Simulation summary

TaNbN2 (P-6m2); PBEsol; lattice parameter along the a axis 2.930 Å; lattice constant c 5.731 Å; volumetric mass density 11.76 g/cc; average nearest-neighbor distance ⟨d_NN⟩ 2.215 Å